Calculated properties

Task: estimate the r2SCAN-D4//ωB97X-D3(BJ) result for the gas-phase ion-pair formation e⁻ + TaOF3 → TaOF2⁺ + F⁻ + e⁻ (remark: not checked against measurements).
Answer: thermochemical threshold energy at 0 K 12.26 eV

Q: What does CCSD(T)//ωB97X-D3(BJ) give for the gas-phase ion-pair formation e⁻ + AlF2I → AlFI⁺ + F⁻ + e⁻ (remark: not checked against measurements)?
A: The thermochemical threshold energy at 0 K is 11.00 eV.

Task: estimate the CCSD(T)//ωB97X-D3(BJ) result for the gas-phase dissociative ionization e⁻ + Li(Me-amd) → Li⁺ + Me-amd + 2 e⁻ (Me-amd: N,N'-dimethylacetamidinato) (remark: not checked against measurements).
Answer: thermochemical threshold energy at 0 K 9.23 eV

Task: estimate the B2GP-PLYP-D3(BJ)//ωB97X-D3(BJ) result for the gas-phase dissociative ionization e⁻ + Hf(NMe2)(OEt) → Hf(NMe2) + OEt⁺ (rearranged) + 2 e⁻ (remark: not checked against measurements).
Answer: thermochemical threshold energy at 0 K 11.56 eV